According to DFT-r2SCAN, La$_{2}$TiCoO$_{6}$ [Fm$\bar{3}$m, #225] has a volume of 12.0 Å3/atom.